Computed values

SSeV (P-6m2, hexagonal), -1% biaxial strain in the (0001) plane by r²SCAN+rVV10 → net magnetization 0.31 Bohr magnetons per atom
CdNiVO4 (Cmcm) by PBE+U → net magnetization 0.14 Bohr magnetons per atom
O3Pr2 (P-3m1, trigonal), +1.5% uniaxial strain along [1-100] by PBEsol → net magnetization 0.80 Bohr magnetons per atom
MnFePtNi (Cmmm), at 4.5 GPa by r²SCAN → net magnetization 1.70 Bohr magnetons per atom
Ba2CoFeO6 (Fm-3m, cubic) by r²SCAN → net magnetization 0.69 Bohr magnetons per atom
L10 FeNi, +1.5% uniaxial strain along [100], other dimensions held by TPSS → net magnetization 1.61 Bohr magnetons per atom; vs expt.: unstrained Fe0.5Ni0.5 (alloy, Fm-3m): saturation moment per atom 1.56 μB (single crystal, 300 K, disordered, volume magnetization)
ReS2Se2Sn (P3m1, trigonal) by rev-vdW-DF2 → net magnetization 0.15 Bohr magnetons per atom
O4RuTi (P21/c, monoclinic) by PBE → net magnetization 0.10 Bohr magnetons per atom
Bi2MnSr (I-4m2, tetragonal), +1.5% uniaxial strain along [110] by PBEsol → net magnetization 0.00 Bohr magnetons per atom
HfVO4 (Cmmm), +0.8% uniaxial strain along [100] by PBE → net magnetization 0.17 Bohr magnetons per atom
AgAuCo2In8 (P422) by PBEsol → net magnetization 0.02 Bohr magnetons per atom
CoNi2Ru (P-6m2, hexagonal) by PBEsol → net magnetization 0.65 Bohr magnetons per atom
Na2O8P2V (P4bm, tetragonal) by r²SCAN → net magnetization 0.08 Bohr magnetons per atom
C4Mo3V3 (Amm2, orthorhombic) by PBE → net magnetization 0.00 Bohr magnetons per atom
HfMoO8Ti2 (Imm2, orthorhombic) by HSE06 → net magnetization 0.17 Bohr magnetons per atom
O9Sr3V4 (C2, monoclinic) by PBE+U → net magnetization 0.50 Bohr magnetons per atom